{"compound": "amorphous SiO2 with 4.1×10¹⁴ OH/cm²", "system": "Si2Cl6 adsorbed on a full inhibitor layer of (dimethylamino)trimethylsilane (bound by SiMe3(NMe2) + H* → SiC3H9* + C2H7N; 2.8 per nm²), less one molecule per cell,, 1.45 nm² supercell, gas pressure 10 Pa", "method": "transition-state theory on r2SCAN+rVV10", "remark": "not checked against measurements; one patch of a glass that a learned potential made; the slab has a lower form; with estimated vibrations", "log10 of the equilibrium fractional coverage by the intact molecule, ignoring reactions (400 °C)": -9.6}
{"compound": "bare Ru(0001)", "system": "isopropanol adsorbed, 1.01 nm² cell, gas at 10 Pa", "method": "transition-state theory on optB88-vdW//r2SCAN+rVV10", "remark": "not checked against measurements", "log10 of the equilibrium fractional coverage by the intact molecule, ignoring reactions (250 °C)": -3.8}
{"compound": "amorphous Si3N4 with 4.3 NH2 and 4.3 NH per nm², carrying the product of N-H* + MoO2Br2 → N-MoO2Br* + HBr", "system": "H2 adsorbed, 1.16 nm² cell, gas at 10 Pa", "method": "transition-state theory on rev-vdW-DF2//r2SCAN+rVV10", "remark": "not checked against measurements; one patch of a glass that a learned potential made; the precursor's own reaction is doubtful; the slab has a lower form", "log10 of the equilibrium fractional coverage by the intact molecule, ignoring reactions (250 °C)": -7.5}
{"compound": "bare TiN(100)", "system": "MoOCl4 adsorbed on a full inhibitor layer of acetic acid (bound by AcOH → C2H3O2* + ½ H2; 5.6 per nm²), less one molecule per cell,, 1.78 nm² cell, gas at 10 Pa", "method": "transition-state theory on rev-vdW-DF2//r2SCAN+rVV10", "remark": "not checked against measurements; with estimated vibrations", "log10 of the equilibrium fractional coverage by the intact molecule, ignoring reactions (400 °C)": 0.0}